Computed values

HSEsol predicts that FeZr<sub>4</sub>N<sub>2</sub> (space group Cmcm, #63) (magnetic moments reversed on every other (001) plane) has a net magnetization of 0.00 μB/atom.
PBEsol predicts that NbMnNi2 (space group I4/mmm) (spins parallel) has a net magnetization of 0.55 μB/atom.
MVS predicts that LaCmBr<sub>3</sub>Cl<sub>3</sub> (space group P-6, #174) (+1.5% [11-20] uniaxial strain) has a net magnetization of 0.88 μB/atom.
WC predicts that NiCoPt<sub>5</sub>Fe<sub>3</sub> (space group Pm, #6) has a net magnetization of 1.34 μB/atom.
HSE06+D3 predicts that OsHBr<sub>2</sub>Cl<sub>4</sub> (space group C2/m, #12) (under biaxial strain of -2% in the (100) plane) has a net magnetization of 0.38 μB/atom.
r2SCAN gives Rh<sub>2</sub>UGe<sub>2</sub> (space group P4/nmm, #129) (remark: not the ground state) a net magnetization of 0.53 μB/atom.
HSE06 gives Ni<sub>9</sub>Pt<sub>2</sub>Co (space group P-3m1, #164) (under biaxial strain of +0.5% in the (0001) plane) a net magnetization of 0.91 μB/atom.
LDA gives USn (space group R-3m) a net magnetization of 0.90 μB/atom.
HSE06 gives Fe<sub>5</sub>Co (space group Amm2, #38) a net magnetization of 2.62 μB/atom.
PBEsol gives CoCuYGe<sub>2</sub> (space group I-4m2, #119) a net magnetization of 0.12 μB/atom.
MGGAC gives V3SnO8 (space group P2) (+2.25% biaxial strain in the (100) plane) a net magnetization of 0.25 μB/atom.
r2SCAN predicts that NiMg<sub>2</sub>SrF<sub>8</sub> (space group P2/m, #10) (collinear up-up-down state) has a net magnetization of 0.06 μB/atom.
r2SCAN gives TiIn2AlO6 (space group R3) (+2% biaxial strain in the (0001) plane) a net magnetization of 0.09 μB/atom.
PBEsol predicts that PtIn<sub>2</sub>CuO<sub>6</sub> (space group R3, #146) has a net magnetization of 0.10 μB/atom.
PBEsol+U gives Sn<sub>2</sub>Mn<sub>2</sub>Sm (space group I4/mmm, #139) (remark: not the ground state) a net magnetization of 2.41 μB/atom.
PBEsol gives Ni<sub>5</sub>Si (space group Cmmm, #65) (under biaxial strain of -0.8% in the (001) plane) a net magnetization of 0.07 μB/atom.
MS-PBEl predicts that Ga<sub>4</sub>CoSc<sub>5</sub> (space group P4/mmm, #123) (under biaxial strain of -1% in the (001) plane) has a net magnetization of 0.07 μB/atom.
r2SCAN predicts that VBaNaF<sub>6</sub> (space group P312, #149) has a net magnetization of 0.22 μB/atom.
HSE06 gives CrWSi<sub>4</sub>C<sub>6</sub> (space group P3m1, #156) (under biaxial strain of +0.8% in the (0001) plane) a net magnetization of 0.18 μB/atom.
HSEsol predicts that Ba4ZrSn2RuO12 (space group R-3m) has a net magnetization of 0.10 μB/atom.
HSE06 gives GaCrSe<sub>3</sub> (space group P2<sub>1</sub>/m, #11) (magnetic moments reversed on every other (010) plane) a net magnetization of 0.00 μB/atom.
LDA gives Ni<sub>3</sub>Co (space group P-6m2, #187) a net magnetization of 0.86 μB/atom. Experiment gives Co0.25Ni0.75 (alloy, Fm-3m) a saturation moment per atom of 0.89 μB.
r2SCAN predicts that Mn<sub>2</sub>Ca<sub>3</sub>N<sub>4</sub> (space group C2/m, #12) (FM) has a net magnetization of 0.26 μB/atom.
r2SCAN predicts that Co<sub>2</sub>Ta (space group Fd-3m, #227) (under 3 GPa pressure) has a net magnetization of 1.03 μB/atom.